Computed values

DFT (LDA) gives the (0001) surface of ScAl2Si2 (space group P-3m1) (18.5 Å film) a density of states within about 0.2 eV of the Fermi level of 0.456 states/eV per atom. DFT-PBEsol predicts that Ni2PdPt (space group R-3m, rhombohedral) has a density of states within about 0.2 eV of the Fermi level of 1.620 states/eV per atom, a spin polarisation near the Fermi level of -53.64 %, a shear modulus (Hill average) of 78.76 GPa, a Young's modulus (Hill average) of 212.3 GPa, an elastic constant C11 of 392.4 GPa and an elastic constant C12 of 180.9 GPa. DFT-PBEsol gives the (10-10) surface of CoNiW2P4 (space group P-3m1) (8.6 Å film) a density of states within about 0.2 eV of the Fermi level of 0.530 states/eV per atom. PBEsol+SOC predicts that the CoIrSc2 (110) surface (space group Fm-3m, cubic) (4.4 Å slab) has a density of states within about 0.2 eV of the Fermi level of 0.796 states/eV per atom and a largest spin moment on one atom of 0.002 μB.